Computed values

r2SCAN meta-GGA predicts that Ru2Cu7 (#71) has a Θ_D (elastic) of 403.0 K.
SOGGA predicts that SrGeF6 (R-3m) has a Θ_D (elastic) of 321.5 K.
HSE06 hybrid DFT predicts that Ba3GeAlSn2 (#44) has a Θ_D (elastic) of 210.0 K.
r2SCAN meta-GGA gives Sr4SiGe3 (#8) a Θ_D (elastic) of 290.5 K.
HSE06 hybrid DFT predicts that Ba3Al2Ge2 (#71) has a Θ_D (elastic) of 238.2 K.
MACE-MPA-0 (machine-learned potential) predicts that hexagonal close-packed Li has a Θ_D (elastic) of 387.0 K. When Li (P63/mmc) is measured, the Debye temperature is 355 K (hcp, calorimetric, low-temperature limit).
DFT (PBEsol) gives V15Co (Cmmm) a Θ_D (elastic) of 337.8 K.
HSE06 hybrid DFT predicts that YCoMn (#51) has a Θ_D (elastic) of 349.8 K.
DFT (PBEsol) gives Pd3IrGe4 (#12) a Θ_D (elastic) of 270.4 K.
SevenNet-0 (machine-learned potential) predicts that CaFeF5 (#71) has a Θ_D (elastic) of 430.4 K.
DFT (PBEsol) predicts that LiVTe2 (#194) has a Θ_D (elastic) of 285.2 K.
DFT (PBEsol) gives Sr2ZrSnO6 (#12) a Θ_D (elastic) of 507.6 K.